{"compound": "w-Al₀.₆₇Sc₀.₃₃N:B with B at 4.17% of cation sites", "system": "zero external stress, random alloy modelled by one Al₃₀Sc₁₆B₂N₄₈ SQS", "method": "HSE06 on r²SCAN+rVV10 geometries", "remark": "this method missed its lab check", "theoretical band gap Eg (counting any defect levels) [eV]": 4.0}
{"compound": "cubic Mo (molybdenum)", "space_group": "Im3̄m, #229", "system": "(5 4 1̄) facet, unreconstructed (110) vicinal", "method": "r²SCAN+rVV10 on rescaled PBEsol geometries", "remark": "not checked against measurements", "E_vac − EF [eV]": 4.5}
{"compound": "rock salt ZnO with uncompensated vacancies on 6.25% of the O sites", "system": "Zn₄₈O₄₅ supercell, cell shape and volume relaxed to zero stress", "method": "HSE06 on r²SCAN+rVV10 geometries", "remark": "the same calculation in r2SCAN+rVV10 missed its lab check; an electronic state is unsure", "energy relative to the wurtzite phase [meV per formula unit]": 280.5}
{"compound": "substrate-free HfO₂ film 6 cation layers thick, cut parallel to the (101) plane of the tetragonal P42/nmc crystal", "system": "indexed on a 3.6 × 3.6 × 5.2 Å cell, 1×2 cell, bare, doped with 2 La for Hf and 1 O vacancy per 89 Å² cell, dopants in the outermost cation layer", "method": "LDA on r²SCAN+rVV10 geometries", "remark": "the same calculation in r2SCAN+rVV10 missed its lab check; the doped film is only metastable; the doped film is only metastable with the dopants in the middle", "segregation energy E_seg relative to the centre of the film (negative if favourable) [eV per La]": -1.656}
{"compound": "Zr-for-Hf substitution at a (011)-plane 90° domain wall with head-to-tail polarization in the Pca2_1 phase of HfO₂", "system": "twin operation (a,c,b) swapping the b and c axes, q = 0, defect position (0.5, 0.5, 0) in the non-polar parent cell, wall area per defect 74 Å²", "method": "HSE06 on r²SCAN+rVV10 geometries", "remark": "not checked against measurements", "trapping energy of the defect at the domain wall, positive if attractive [eV]": 0.039, "absolute difference in defect energy between the two domains [eV]": 0.000}
{"compound": "pristine RuAl (110) facet", "system": "F atom (bonded to Al and Ru of the surface; one of 3 alike) of reacted hexafluorobutadiene (split into 3 × F (on Al and Ru) and C4F3 (on Al and Ru)), surface concentration Γ = 1.00 nm⁻²", "method": "RPBE ΔSCF on r²SCAN+rVV10 geometries", "remark": "not checked against measurements; other products may be lower", "F 1s binding energy plus the adsorbate-free surface's work function, minus the 1s binding energy of F bonded to C in gaseous C₄F₆ at 1.35 Å from its heavy neighbor [eV]": -4.79}
{"compound": "shorted FeCAP made of (111)-oriented Pca21 Hf₀.₅Zr₀.₅O₂ and Ru(0001) electrodes", "system": "6 cation layers, ordered alloy, hcp Ru strained to match the film, abrupt interfaces, single domain, P referenced to cubic fluorite, 1/2 extra F per outermost cation at the top interface, P pointing toward that interface", "method": "r²SCAN+rVV10", "remark": "not checked against measurements", "n-type Schottky barrier shift at the top interface with respect to the stoichiometric case [eV]": 0.12}
{"compound": "diamond cubic silicon", "space_group": "Fd3̄m, #227", "system": "H interstitial, defects of charge +1, ignoring scattering from mobile carriers", "method": "r²SCAN + T-matrix and Boltzmann transport", "remark": "this method missed its lab check on dopants that give free carriers; rough, as an atom is too loosely held to be harmonic", "defect concentration at which κ_latt(300 K) is 10% below its defect-free value [cm⁻³]": 2.3e+19, "defect concentration at which κ_latt(300 K) is 50% below its defect-free value [cm⁻³]": 7.6e+20}
{"compound": "a stack of amorphous HfO2 between TiN(001) electrodes", "system": "interface 1", "method": "LAK", "remark": "one small model of the interface; the same calculation in HSE06 failed its lab check on electron barriers", "p-type SBH, EF − E_VBM(oxide) [eV]": 3.55}
{"compound": "amorphous HfO₂ with 6.7×10¹⁴ OH/cm²", "system": "reaction O-H* + HfCp2Me2 → O-Hf(C5H5)2Me* + CH4 (HfCp2Me2 = bis(cyclopentadienyl)dimethylhafnium) at a full inhibitor layer of acetylacetone (enol) (bound by Hacac + OH* → C5H7O2* + H2O; 3.3 per nm²), 1.19 nm² surface unit cell, gas-phase pressure of 10 Pa", "method": "transition-state theory on rev-vdW-DF2//r²SCAN+rVV10", "remark": "not checked against measurements; a spectator ligand has slipped on or left its metal; a surface atom is drawn up, over an unknown barrier; an unconfirmed saddle; one patch of a glass that a learned potential made; with estimated vibrations", "log10(r_net / s⁻¹) per site at 150 °C, competing reactions neglected": -22.6, "log10(r_net / s⁻¹) per site at 250 °C, competing reactions neglected": -18.8, "log10(r_net / s⁻¹) per site at 350 °C, competing reactions neglected": -16.2}
{"compound": "cubic HfN (hafnium nitride)", "space_group": "Fm3̄m, #225", "system": "C randomly substituted for N, concentration 24% on the nitrogen sublattice, 12.0 per 100 sites overall, frozen ions, orientationally averaged", "method": "r²SCAN + Kubo-Greenwood on PBEsol geometries", "remark": "not checked against measurements", "residual resistivity ρ0 [μΩ cm]": 7.8, "ρ_res/c (c = defect concentration) [μΩ cm per % of sites]": 0.65}
{"compound": "gas-phase reaction Al(OtBu)3 + NH3 → Al(NH2)(OtBu)2 + tBuOH", "method": "r²SCAN-D4//PBE0-D3(BJ)", "remark": "not checked against measurements", "298 K reaction enthalpy [kJ mol⁻¹]": 51.3}
{"compound": "near-interface O dangling bond back-bonded to two Hf for amorphous HfO₂ on monolayer MoS₂", "system": "1.2 Å into the amorphous HfO2 from interface 1, Fermi level at the VBM of monolayer MoS2, against H2 molecules", "method": "HSE06+D3(BJ)", "remark": "one site in one model; not checked against measurements", "formation energy in charge state +1, referenced to the H-passivated site [eV]": 2.49, "formation energy in charge state 0, referenced to the H-passivated site [eV]": 3.01, "formation energy in charge state -1, referenced to the H-passivated site [eV]": 3.07}
{"compound": "gaseous LuBr", "system": "name: lutetium monobromide", "method": "ωB97M-V//ωB97X-D3(BJ)", "remark": "not checked against measurements; includes a large, rough spin-orbit shift", "vertical EA [eV]": 0.20}
{"compound": "step H₂O* + Cl* → HCl* + OH* on the Ni-terminated δ-Ni₂Si(100) surface (axis setting b < a < c)", "method": "harmonic transition-state theory on rev-vdW-DF2", "remark": "this method missed its lab check on barriers; a lower minimum lies just before the saddle", "log10 k_fwd (s⁻¹ per site, unit coverages) at 200 °C": 5.3, "log10 k_fwd (s⁻¹ per site, unit coverages) at 300 °C": 6.7, "log10 k_fwd (s⁻¹ per site, unit coverages) at 400 °C": 7.4}
{"compound": "outward diffusion of H at the Al/Ir-terminated IrAl(110) surface", "system": "2.0 H atoms/nm², from its most stable site 2.15 to 4.3 Å deep to that up to 2.15 Å deep", "method": "rev-vdW-DF2", "remark": "not checked against measurements", "energy barrier for the entire pathway, neglecting zero-point vibrational energy [eV]": 0.30, "ΔE_ZPE (transition state minus initial state) [eV]": -0.01, "pre-exponential factor at 300 °C [s⁻¹]": 8e+12}
{"compound": "amorphous InGaZnO4 of low density (5.24 g/cm³)", "system": "O atom (bonded to 2 In and 2 Zn; 2.56 Å from the defect) at interstitial H (charge -1; as H on metal; nearest metals Zn at 1.6 Å, Zn at 1.7 Å, Ga at 2.7 Å, Zn at 3.1 Å and In at 3.1 Å)", "method": "HSE06 on r²SCAN geometries", "remark": "such values missed their lab check; a learned potential made the glass; usually not the lowest form at this charge; the sign means little, as η is near 1", "oxygen-17 quadrupolar coupling C_Q [MHz]": -2.31}
{"compound": "MoSi₂(101̄1) surface reaction SiClI* → SiI* + Cl* (hexagonal crystal structure, Si-terminated slab)", "method": "harmonic transition-state theory on RPBE//rev-vdW-DF2", "300 °C reverse rate constant per site at unit coverages, log10(k/s⁻¹)": 6.7}
{"compound": "transition state 1 of the Si(OH)₂F-OSi(OH)₃ + OH⁻ reaction in water (Si–O scission, cluster model of SiO₂)", "system": "1 further explicit water, etchant at 1 mol/L, associative path; at this point: Si-O forms and H transfer", "method": "B3LYP-D4/C-PCM", "d(Si–O) for the bond to the leaving group [Å]": 1.627, "imaginary frequency magnitude [cm-1]": 139, "length of the forming Si–O bond [Å]": 2.208, "attack angle relative to the bond to the leaving group [deg]": 87}
{"compound": "Rh(CH₂CHCH₂)(CO)₂* → Rh(CH₂CHCH)(CO)₂* + H* on Rh(111)", "method": "rev-vdW-DF2", "remark": "this method missed its lab check", "activation barrier relative to the adsorbed reactant [eV]": 0.69, "transition-state energy relative to the gas-phase reactant [eV]": -2.58}
{"compound": "combined attack of HF and H₃O⁺ on a Si(OH)₃-NHCH₃ cluster representing SiCN with Si–N bond rupture in aqueous medium", "system": "3 additional explicit water molecules, 1 M preassociated etchant, associative pathway", "method": "B3LYP-D4/C-PCM", "remark": "this method missed its lab check; ωB97M-V's Si-N barriers are far below those from measured etch rates", "increase in Gibbs energy at 25 °C across the pair of points setting the barrier in ωB97M-V [kJ mol⁻¹]": 31.7}
{"compound": "the gas-phase dissociation Te(iPr)Cl⁺ → Te(iPr) + Cl⁺", "method": "ωB97M-V//ωB97X-D3(BJ)", "remark": "not checked against measurements; a structure keeps a stray imaginary mode", "E_diss at 0 K [eV]": 7.58}
{"compound": "gaseous Cu(dmae)2", "system": "dmae: 2-dimethylaminoethoxo", "method": "PBE0-D3(BJ)", "Cu-O bond length (central atom to ligand) [Å]": 1.865, "Cu-N bond length (central atom to ligand) [Å]": 2.063, "IAO atomic charge at the Cu centre [e]": 1.18, "Bader charge of the central Cu atom [e]": 1.10}
{"compound": "oxygen as an impurity at the asymmetrical 86° (8 9̄ 1 5)//(4 3̄ 1̄ 1̄5) boundary in h.c.p. ruthenium", "system": "lowest-lying configuration found, 1.93 solute atoms nm⁻²", "method": "LAK + Landauer transport", "remark": "the same calculation in r2SCAN missed its lab check on pure metals' clean boundaries; the solute changed the boundary's structure", "impurity-induced excess boundary resistance (resistance × area) [fΩ m²]": 0.030, "specific resistance [fΩ m²]": 0.852, "mean electron reflection probability for incidence from the (8 9̄ 1 5) grain [%]": 55.4, "mean electron reflection probability for incidence from the (4 3̄ 1̄ 1̄5) grain [%]": 61.3, "Landauer conductance per unit area [×10¹⁵ S/m²]": 0.6849}
{"compound": "rhombohedral antimony(III) telluride", "system": "Ta atom occupying a Sb lattice site", "method": "r²SCAN+rVV10", "Q_Bader(Ta), q = +2 [e]": 1.49, "Q_Bader(Ta), q = +1 [e]": 1.39, "Q_Bader(Ta), q = 0 [e]": 1.32}
{"compound": "gas-phase dissociative electron attachment e⁻ + HfCp2(OMe)2 → HfCp2(OMe)⁻ + OCH3", "method": "B2GP-PLYP-D3(BJ)//ωB97X-D3(BJ)", "remark": "not checked against measurements", "0 K thermochemical limit for the reaction [eV]": 4.33}
{"compound": "the sublimation VOF3(s) → VOF3(g)", "system": "layered structure, space group P21/c, 4 formula units per primitive cell", "method": "PBE0-D4//rev-vdW-DF2", "remark": "the same calculation in rev-vdW-DF2 missed its lab check on differences between like compounds; the volume may be wrong, to judge by measurements", "ΔE_sub (static, no vibrations) [kJ mol⁻¹]": 47.3, "enthalpy of sublimation at 298 K [kJ mol⁻¹]": 42.8, "DFT-D4 dispersion term in the electronic sublimation energy [kJ mol⁻¹]": 35.9}
{"compound": "gaseous CHBrI⁺", "system": "singlet, cation of: bromoiodomethyl radical", "method": "ωB97X-D3(BJ)", "energy of zero-point vibrations [eV]": 0.432}
{"compound": "hydroxylated monoclinic ZrO2(-111), with 4.5 bridging OH per nm²", "system": "reaction O-[C5H13O2Si]* + Ru(EtCp)2 → O-Ru(EtCp)* + [C5H13O2Si]EtCp* (Ru(EtCp)2 = bis(ethylcyclopentadienyl)ruthenium) at a full inhibitor layer of trimethoxy(propyl)silane (bound by Si(nPr)(OMe)3 + H* → SiC5H13O2* + CH4O; 2.3 per nm²), less one molecule per cell,, 1.33 nm² cell, gas at 10 Pa", "method": "transition-state theory on r²SCAN+rVV10", "remark": "not checked against measurements; the product can fall back, so it assumes a further step that takes 1 s; with estimated vibrations", "log10(r_net / s⁻¹) per site at 150 °C, competing reactions neglected": -45.5, "log10(r_net / s⁻¹) per site at 250 °C, competing reactions neglected": -39.7, "log10(r_net / s⁻¹) per site at 350 °C, competing reactions neglected": -35.7}
{"compound": "reaction Al(C2H5)2(Cp)* → Al(C2H5)2* + (Cp)* on Al-terminated θ-CuAl2(001)", "method": "harmonic transition-state theory on rev-vdW-DF2", "remark": "this method missed its lab check on barriers", "decadic logarithm of the forward rate coefficient in s⁻¹ at 200 °C": 10.7, "decadic logarithm of the forward rate coefficient in s⁻¹ at 300 °C": 11.1, "decadic logarithm of the forward rate coefficient in s⁻¹ at 400 °C": 11.5, "300 °C reverse rate constant per site at unit coverages, log10(k/s⁻¹)": 6.3, "log10 of the reaction probability per gas-surface collision at 300 °C": 0.0}
{"compound": "SiMe3(OMe) adsorbed on amorphous Si3N4 with 4.3 NH2 and 4.3 NH per nm²", "system": "molecular adsorption, coverage 0.86 nm⁻²", "method": "r²SCAN+rVV10", "remark": "one small patch, and a learned potential made the glass; the surface is metastable, as it has a lower form", "Bader charge on the adsorbate (net, positive for electron loss) [e]": -0.01, "vacuum level shift upon adsorption [eV]": -0.11}
{"compound": "the gas-phase reaction SiF3(OPh) → SiF3 + OPh", "method": "PBE0-D3(BJ)", "Si-O bond length to the leaving ligand in the reactant [Å]": 1.603, "total Wiberg-Mayer bond order to the leaving ligand": 0.80, "relaxed bond force constant k_relaxed for the bond that dissociates [N/m]": 538, "Bader charge of the leaving ligand in the reactant [e]": -0.80, "vertical bond dissociation energy, electronic energy only [kJ mol⁻¹]": 469}